* ZrSSe in P-3m1, on the lattice of PtSSe: rVV10 lowest q = 0 optical phonon frequency ν_opt (minus sign if imaginary) 67.22 cm^-1
* KRb3Br2Cl2F4 in Amm2: r2SCAN direction-averaged optical dielectric constant 2.574, n_avg (long-wavelength limit, mean over directions) 1.604